When an O atom (bonded to 2 In, 1 Ga and 1 Zn; 3.74 Å from the defect) at an O vacancy holding two H (charge +2; as one H on metal and a hydroxyl; the missing O was bonded to 3 In and 1 Zn; nearest metals Zn at 1.7 Å, In at 2.2 Å, In at 2.3 Å, In at 2.5 Å and Zn at 3.0 Å) in InGaZnO4 in the amorphous state is calculated with DFT-r2SCAN (remark: not checked against measurements; a learned potential made the glass; without the cell's charged background, about 0.2 eV higher per unit of positive charge; with the core hole its sign may differ), the initial-state O 1s binding-energy shift (relative to its element's mean in the defect-free film) is 0.95 eV and the initial-state O 1s binding-energy shift (relative to the same atom without the defect) is 0.44 eV.
When an O atom (bonded to 1 In and 2 Zn; to 2 In and 1 Zn without the defect; 3.91 Å from the defect) at an O vacancy holding one H (charge -1; as H on metal; the missing O was bonded to 1 In, 1 Ga and 1 Zn; nearest metals Ga at 1.8 Å, Zn at 2.0 Å, In at 2.5 Å, Zn at 3.0 Å and Zn at 3.3 Å) in non-crystalline In–Ga–Zn oxide with [In]:[Ga]:[Zn] = 2:1:2 is calculated with DFT-r2SCAN (remark: not checked against measurements; a learned potential made the glass; it may ionize in a larger cell; metals trap two of the electrons, and in HSE06 such forms are almost never as stable as charge +1; includes a lasting rearrangement of the glass; without the cell's charged background, about 0.2 eV higher per unit of positive charge; with the core hole its sign may differ), the initial-state O 1s binding-energy shift (relative to its element's mean in the defect-free film) is -0.60 eV and the initial-state O 1s binding-energy shift (relative to the same atom without the defect) is -0.43 eV.
We ran DFT-r2SCAN on an O atom (bonded to 3 Ga; 3.21 Å from the defect) at interstitial H (charge -1; as a hydroxyl; nearest metals Ga at 2.3 Å, Ga at 2.4 Å, In at 2.6 Å, Ga at 2.8 Å and Ga at 3.0 Å) in In-Ga-O in the amorphous phase (In:Ga at. ratio 1:5) (remark: not checked against measurements; a learned potential made the glass; metals trap two of the electrons, and in HSE06 such forms are almost never as stable as charge +1; without the cell's charged background, about 0.2 eV higher per unit of positive charge; with the core hole its sign may differ) and found that its initial-state O 1s binding-energy shift (relative to its element's mean in the defect-free film) is -0.59 eV and its initial-state O 1s binding-energy shift (relative to the same atom without the defect) is -0.03 eV.
We ran DFT-r2SCAN on an O atom (bonded to 1 In, 1 Ga and 1 Zn; 2.35 Å from the defect) at interstitial H (charge -1; as a hydroxyl; nearest metals Zn at 2.5 Å, In at 2.7 Å, In at 2.7 Å, In at 2.9 Å and Ga at 3.1 Å) in non-crystalline In–Ga–Zn oxide with [In]:[Ga]:[Zn] = 4:2:3 (remark: not checked against measurements; a learned potential made the glass; it may ionize in a larger cell; metals trap two of the electrons, and in HSE06 such forms are almost never as stable as charge +1; without the cell's charged background, about 0.2 eV higher per unit of positive charge; with the core hole its sign may differ) and found that its initial-state O 1s binding-energy shift (relative to its element's mean in the defect-free film) is 0.05 eV and its initial-state O 1s binding-energy shift (relative to the same atom without the defect) is 0.26 eV.
We ran DFT-r2SCAN on an O atom (bonded to 1 In, 1 Ga and 1 Zn; 3.49 Å from the defect) at interstitial H (charge -1; as a hydroxyl; nearest metals Ga at 2.3 Å, Ga at 2.4 Å, Zn at 2.6 Å, Zn at 2.6 Å and Zn at 2.6 Å) in non-crystalline In–Ga–Zn oxide with [In]:[Ga]:[Zn] = 2:1:1 (remark: not checked against measurements; a learned potential made the glass; it may ionize in a larger cell; metals trap two of the electrons, and in HSE06 such forms are almost never as stable as charge +1; without the cell's charged background, about 0.2 eV higher per unit of positive charge; with the core hole its sign may differ) and found that its initial-state O 1s binding-energy shift (relative to its element's mean in the defect-free film) is -0.40 eV and its initial-state O 1s binding-energy shift (relative to the same atom without the defect) is 0.13 eV.
When an O atom (bonded to 3 In; 3.67 Å from the defect) at an O vacancy holding one H (charge +1; as H on metal; the missing O was bonded to 4 In; nearest metals In at 2.2 Å, In at 2.2 Å, In at 2.4 Å, In at 2.6 Å and In at 3.6 Å) in In2O3 in the amorphous state is calculated with DFT-r2SCAN (remark: not checked against measurements; a learned potential made the glass; includes a lasting rearrangement of the glass; without the cell's charged background, about 0.2 eV higher per unit of positive charge; with the core hole its sign may differ), the initial-state O 1s binding-energy shift (relative to its element's mean in the defect-free film) is -0.35 eV and the initial-state O 1s binding-energy shift (relative to the same atom without the defect) is 0.18 eV.
We ran DFT-r2SCAN on an O atom (bonded to 4 Ga; 2.96 Å from the defect) at an O vacancy holding one H (charge -1; as H on metal; the missing O was bonded to 3 Ga; nearest metals Ga at 1.7 Å, Ga at 1.9 Å, Ga at 2.2 Å, Ga at 2.7 Å and Ga at 3.2 Å) in Ga2O3 in the amorphous state (remark: not checked against measurements; a learned potential made the glass; metals trap two of the electrons, and in HSE06 such forms are almost never as stable as charge +1; without the cell's charged background, about 0.2 eV higher per unit of positive charge; with the core hole its sign may differ) and found that its initial-state O 1s binding-energy shift (relative to its element's mean in the defect-free film) is 0.22 eV and its initial-state O 1s binding-energy shift (relative to the same atom without the defect) is -0.07 eV.
We ran DFT-r2SCAN on an O atom (bonded to 3 In and 1 Zn; 3.64 Å from the defect) at an O vacancy holding one H (charge -1; as H on metal; the missing O was bonded to 3 In; nearest metals In at 1.9 Å, In at 2.0 Å, In at 2.4 Å, In at 2.7 Å and Zn at 4.0 Å) in In-Zn-O in the amorphous phase (In:Zn at. ratio 5:1) (remark: not checked against measurements; a learned potential made the glass; the structure isn't a minimum in HSE06; it may ionize in a larger cell; metals trap two of the electrons, and in HSE06 such forms are almost never as stable as charge +1; without the cell's charged background, about 0.2 eV higher per unit of positive charge; with the core hole its sign may differ) and found that its initial-state O 1s binding-energy shift (relative to its element's mean in the defect-free film) is 0.27 eV and its initial-state O 1s binding-energy shift (relative to the same atom without the defect) is 0.07 eV.